Calculated properties

Task: estimate the r2SCAN meta-GGA result for the 60 Zn atoms in amorphous oxide of In and Zn in the atomic ratio 1:5 (defect-free, quenched sample 1) (remark: not checked against measurements; a learned potential made the glass).
Answer: σ of the initial-state Zn 1s CLS over atoms 0.29 eV, most negative Zn 1s core-level binding-energy shift from the average (initial-state approximation) -0.59 eV and highest Zn 1s binding energy shift from the atoms' average in the initial-state approximation 0.95 eV